MACE-MPA-0 (machine-learned potential) run on Al3LaO6 in #156 finished: elastic constant C11 = 193.2 GPa, elastic constant C12 = 132.4 GPa, elastic constant C13 = 31.61 GPa, elastic constant C33 = 74.10 GPa, elastic constant C44 = 21.67 GPa